With DFT (r2SCAN), we obtain for GaTa2Zr [Cmcm, no. 63] an absorption cross section per unit volume of a small sphere in water from 400 to 700 nm of 16 μm²/μm³ and an absorption cross section per unit volume of a small sphere in water from 700 to 1350 nm of 5.6 μm²/μm³.
Calculations on AlMnGeO5 [Pnnm, no. 58] with r2SCAN+U yield a magnetic moment of 0.00 μB/atom.
With DFT (r2SCAN), we obtain for Zn2Ca4N [I4_1/amd, no. 141] a magnetic moment of 0.00 μB/atom.
Calculations on Ir3LaP [I4mm, no. 107] with DFT (r2SCAN) yield a CIELAB lightness L* of 78, an a* of 3, a b* coordinate in CIELAB colour space of 4 and a CIELAB chroma of 5.
With DFT (r2SCAN), we obtain for KMo3Se3 [P63/m] an enthalpy of formation of -0.84 eV per atom.
Calculations on NiFeTi2 [P4/mmm, no. 123] with DFT (r2SCAN) yield a principal EFG component Vzz at the Ti site of 1.16 ×10²¹ V/m², a ηQ(Ti) of 0.65, an absolute value of eQV_zz/h at the titanium nucleus of 6.94 MHz, a highest-frequency Ti NQR line of 1.42 MHz, a principal EFG component Vzz at the Fe site of -1.93 ×10²¹ V/m² and a ηQ(Fe) of 0.00.
Calculations on LiSnSbS4 [Imma] with DFT (r2SCAN) yield a NN Li–S separation of 2.42 Å, a NN Sn–S separation of 2.54 Å and a NN Sb–S separation of 2.74 Å.
With r2SCAN+rVV10, we obtain for C3H5CdCl3N2 [C2/c] a ΔE_hull of 194 meV per atom, a cohesive energy per atom of 4.01 eV per atom and a density ρ of 2.49 g/cm³.